DFT results

r2SCAN meta-GGA predicts that a Si dangling bond (backed by two Si and one O) with As in place of the Si near the interface of SiO2 on Si0.75Ge0.25(001) strained to Si (in the Si0.75Ge0.25, 0.8 Å away from interface 2) (remark: one site in one model; shallow levels aren't counted) has a stable charge from the valence band maximum to the conduction band minimum of Si0.75Ge0.25 of 0.00 e.